Task: estimate the r²SCAN result for AgCuMg2 (Fm-3m).
Answer: interband ε2 (3 eV) 4.2 and interband ε2 (5 eV) 2.4

Q: What does r2SCAN+rVV10 give for Bi4AgY2 (P-4m2)?
A: The interband ε2 (0.5 eV) is 60, the interband ε2 (0.75 eV) is 32, the interband ε2 (1 eV) is 25, the interband ε2 (1.25 eV) is 20, the interband ε2 (1.5 eV) is 13 and the interband ε2 (2 eV) is 13.

Q: What does r²SCAN give for Au14CuMg (P4/mmm)?
A: The interband ε2 (3 eV) is 8.7 and the interband ε2 (5 eV) is 4.7.

Task: estimate the r²SCAN result for AuMg6Li2 (P-3m1).
Answer: interband ε2 (0.5 eV) 52, interband ε2 (0.75 eV) 23, interband ε2 (1 eV) 19, interband ε2 (1.25 eV) 22, interband ε2 (1.5 eV) 28 and interband ε2 (2 eV) 19

Task: estimate the r²SCAN result for PdCu4Zn15 (P4/mmm).
Answer: interband ε2 (0.5 eV) 69, interband ε2 (0.75 eV) 22, interband ε2 (1 eV) 12, interband ε2 (1.25 eV) 21, interband ε2 (1.5 eV) 25 and interband ε2 (2 eV) 19

Q: What does r²SCAN give for Pt2HfSr (P4/mmm)?
A: The interband ε2 (3 eV) is 8.6 and the interband ε2 (5 eV) is 9.8.

Q: What does r²SCAN give for GaRhSc (P-62m)?
A: The interband ε2 (0.5 eV) is 111, the interband ε2 (0.75 eV) is 82, the interband ε2 (1 eV) is 40, the interband ε2 (1.25 eV) is 25, the interband ε2 (1.5 eV) is 18 and the interband ε2 (2 eV) is 12.

Task: estimate the r2SCAN+rVV10 result for SnZnAg2Te4 (I-42m).
Answer: interband ε2 (0.5 eV) 3.2, interband ε2 (0.75 eV) 4.1, interband ε2 (1 eV) 6.4, interband ε2 (1.25 eV) 4.6, interband ε2 (1.5 eV) 5.1 and interband ε2 (2 eV) 4.0

Q: What does r²SCAN give for Ca3Ru2Ge4 (C2/m)?
A: The interband ε2 (0.5 eV) is 40, the interband ε2 (0.75 eV) is 38, the interband ε2 (1 eV) is 29, the interband ε2 (1.25 eV) is 20, the interband ε2 (1.5 eV) is 16 and the interband ε2 (2 eV) is 13.

Q: What does r²SCAN give for MgIr2Ga3 (Cmmm)?
A: The interband ε2 (0.5 eV) is 46, the interband ε2 (0.75 eV) is 17, the interband ε2 (1 eV) is 9.0, the interband ε2 (1.25 eV) is 6.3, the interband ε2 (1.5 eV) is 5.5 and the interband ε2 (2 eV) is 4.6.

Task: estimate the r²SCAN result for Mg3Au2Ga2 (Cmmm).
Answer: interband ε2 (0.5 eV) 112, interband ε2 (0.75 eV) 71, interband ε2 (1 eV) 35, interband ε2 (1.25 eV) 24, interband ε2 (1.5 eV) 17 and interband ε2 (2 eV) 14

Task: estimate the r²SCAN result for Pt4Pd3Ta (I4/mmm).
Answer: interband ε2 (3 eV) 17 and interband ε2 (5 eV) 6.4